DFT results

Crystal, Space group, Case, expt., Method, Remark, E_vac − E_VBM [eV]
In6AsP2Sb3, P31m, "(10-10) surface, 20.1 Å film", -, DFT (PBE), -, 4.5
Sn₂Si₃C₂Ge₃, "Cm, #8", "(010) surface plane, slab thickness = 3.8 Å", -, DFT (PBE), -, 4.8
AgAuI₂, "R3m, #160", "(112̄0) surface plane, slab thickness = 4.6 Å", -, DFT (PBEsol), -, 5.0
ordered In₀.₅Ga₀.₅S, "P6₃mc, #186", "2D sheet, 1L", -, DFT (LDA), doubtful, 6.7
tetragonal SiS₂, "I4̄2d, #122", "(110) surface plane, slab thickness = 12.0 Å", -, DFT (r2SCAN), -, 7.1
SnGe2SeTe2, P3m1, "(010) surface, 4.2 Å film", -, vdW-DF, -, 4.8
tetragonal GaAgS₂, -, "(110) surface plane, slab thickness = 10.0 Å", -, DFT (r2SCAN), -, 6.2
GeSi5, P3m1, "(11-20) surface, 5.8 Å film, hydrogen-capped", -, DFT (PBE), -, 4.8
Bi₂Te₃, "R3̄m, #166", "2D sheet, N = 2 layers", Bi2Te3 (R-3m): ionisation energy 5.3 eV (photoemission threshold), DFT (PBE), -, 5.0
PdTe2, Pa-3, "(001) surface, 6.6 Å film", -, DFT (PBE), -, 4.8
diamond-cubic Ge, Fd-3m, "(110) surface, 4.1 Å film, hydrogen-capped", -, AM05, -, 4.8
GeSi₂N₄, "P2₁/m, #11", "(010) surface plane, slab thickness = 5.9 Å", -, HSE06@PBE, -, 7.1
hexagonal K₃Sb, -, "(0001) surface plane, slab thickness = 5.3 Å", "K3Sb (phase not stated): ionisation energy 2.6 eV (film, photoelectric threshold energy, photoemission threshold)", DFT (PBEsol), -, 2.3
ordered Sn₀.₅Ge₀.₅Te, "P4/mmm, #123", "(110) surface plane, slab thickness = 15.3 Å", -, hybrid DFT (HSE06), "doubtful: the step to a band edge, which was taken from another method's bands, may not hold here", 4.2
AlInGa4As6, Cm, "(010) surface, 6.1 Å film", -, HSE06@PBE, -, 5.5
Ga2AlAs3, P3m1, "(11-20) surface, 10.2 Å film", -, PBE+D4, -, 4.9